r2SCAN+rVV10 run on Mn2Sb2O7 (Fd-3m), N substituting for O (4-fold site), 1 in 28 (remark: not the ground state) finished: net spin moment of the cell = 38.97 μB, largest spin moment on one atom = 4.470 μB
PBEsol run on alpha-O5V2, H_O defect (1-fold site), 5% H (remark: doubtful: the moment doesn't fit the electron count, so bands are partly filled on this k-mesh) finished: net spin moment of the cell = 0.879 μB, largest spin moment on one atom = 0.170 μB
PBEsol+D3(BJ) run on In3NP2 (P3m1), Va_In⁰ defect (next to 1 N), under +0.8% of biaxial strain in the (0001) plane ({111} on the underlying cubic axes), 24-atom cell finished: net spin moment of the cell = 1.075 μB, largest spin moment on one atom = 0.304 μB
r2SCAN run on CoTi (Pm-3m), Li_Co defect, 1 in 16 (remark: doubtful) finished: net spin moment of the cell = 12.04 μB
r2SCAN+rVV10 run on BaCa2H14Ti2 (I4/mmm), Va_H⁰ defect (4-fold site), 38-atom cell finished: net spin moment of the cell = 1 μB, largest spin moment on one atom = 0.247 μB
vdW-DF2 run on Cr3GaSe8Zn2 (R-3m), Va_Cr⁰ defect, 28-atom cell (remark: not the ground state; doubtful: the moment doesn't fit the electron count, so bands are partly filled on this k-mesh) finished: net spin moment of the cell = 12.89 μB, largest spin moment on one atom = 2.850 μB
HSE06 run on Bi2FeHfO6 (P2_1/c), Sn_Bi defect, 1 in 8 finished: net spin moment of the cell = 17 μB, largest spin moment on one atom = 4.190 μB
TASK run on C4N6Ni (P4_2/mnm), Ga_C defect, 1 in 16 finished: net spin moment of the cell = 7.008 μB, largest spin moment on one atom = 1.705 μB
r2SCAN run on Cu3Nb2O8 (P-1), Ca_Cu defect (site 1 of 2), 1 in 6 (remark: not the ground state) finished: net spin moment of the cell = 5 μB, largest spin moment on one atom = 0.692 μB
PBEsol run on Mg25Mn2Se27 (Imm2), close pair finished: net spin moment of the cell = 10 μB, largest spin moment on one atom = 4.271 μB, interaction energy of the pair (negative for attraction) = 0.028 eV
r2SCAN run on B5H3O11Sr2 (C2), Va_B⁰ defect (site 1 of 3), 42-atom cell finished: net spin moment of the cell = 3 μB, largest spin moment on one atom = 0.560 μB
r2SCAN+rVV10 run on Ga7AlAs7Sb (R3m), neutral Ga vacancy (site 7 of 7), 48-atom cell (remark: doubtful) finished: net spin moment of the cell = 0.249 μB, largest spin moment on one atom = 0.054 μB
PBEsol run on Fr2H4Mg (I4/mmm), Va_H⁰ defect (6-fold site), 35-atom cell finished: net spin moment of the cell = 1 μB, largest spin moment on one atom = 0.017 μB
PBEsol run on C8GeMg8N15 (C2/m), far pair finished: net spin moment of the cell = 2 μB, largest spin moment on one atom = 0.086 μB, interaction energy of the pair (negative for attraction) = 0.015 eV
LAK run on β-MgMoO4, Sb_Mo defect (site 2 of 2), 1 in 4 finished: net spin moment of the cell = 1 μB, largest spin moment on one atom = 0.307 μB
PBEsol+D3(BJ) run on CdO4SiZn (Cm), Au_Zn defect (3-fold site), 1 in 4 finished: net spin moment of the cell = 0.931 μB, largest spin moment on one atom = 0.382 μB